Computed values

crystal & space group & theory & unscreened plasma frequency [eV] & Fermi velocity v$_F$ (rms) [×10⁵ m/s] & bulk resistivity × electron mean free path [×10⁻¹⁶ Ω m²] & lowest Drude plasma frequency [eV] & maximum plasma energy ħω_p [eV] & ρ$_{0λ}$ along the best axis [×10⁻¹⁶ Ω m²] \\
\hline
GdRhPt & #74 & r²SCAN & 4.00 & 3.79 & 12.8 & 3.86 & 4.21 & 12.3 \\
La$_3$Ir$_2$Si$_4$ & #12 & r²SCAN & 2.82 & 4.29 & 28.0 & 2.42 & 3.10 & 24.4 \\
LaGa$_4$Al & #63 & r²SCAN & 5.26 & 7.48 & 14.3 & 4.99 & 5.74 & 12.4 \\
Sc5Pd6Ga & Immm & r²SCAN & 4.52 & 4.98 & 12.7 & 3.93 & 5.34 & 9.55 \\
AuIn$_8$Sn$_2$ & #12 & r²SCAN & 6.30 & 9.89 & 13.1 & 5.29 & 7.11 & 10.5 \\
GdCo2B2 & I4/mmm & r²SCAN & 4.24 & 5.00 & 14.0 & 3.74 & 5.10 & 9.37 \\
Y$_4$Cu$_2$S & #12 & r²SCAN & 2.10 & 2.51 & 30.5 & 1.42 & 2.96 & 17.0 \\
Cs$_2$AgCaF$_6$ & #123 & r²SCAN & 1.67 & 4.12 & 78.0 & 0.02 & 2.05 & 52.0 \\
NiAuBi$_2$ & #164 & r²SCAN & 5.64 & 7.92 & 12.8 & 4.42 & 6.15 & 11.0 \\
Ti2GaB2 & Cmmm & r²SCAN & 3.39 & 3.97 & 17.9 & 2.78 & 4.11 & 12.1 \\
La$_3$YCo & #12 & r²SCAN & 2.31 & 2.61 & 26.3 & 2.04 & 2.61 & 21.0 \\
La$_2$ScMg$_6$ & #191 & r²SCAN & 3.28 & 3.46 & 17.2 & 2.67 & 4.25 & 10.7 \\
Pd$_3$AgBi & #11 & r²SCAN & 4.65 & 5.82 & 13.8 & 4.09 & 5.23 & 11.5 \\
Mg3Au2Bi & P4/mmm & r²SCAN & 7.69 & 12.6 & 10.8 & 6.25 & 8.32 & 9.60 \\
Ru$_9$Al$_3$B$_8$ & #189 & r²SCAN & 3.21 & 3.74 & 18.5 & 1.46 & 5.17 & 7.05 \\
Au$_2$ZnBi & #11 & r²SCAN & 6.12 & 9.38 & 13.1 & 5.76 & 6.53 & 12.5 \\